Calculations on tantalum tin carbide (TaSnC2) [P63mc] with SCAN (remark: doubtful: it includes the strain energy of another functional's geometry) yield a ΔH_f of 0.50 eV per atom.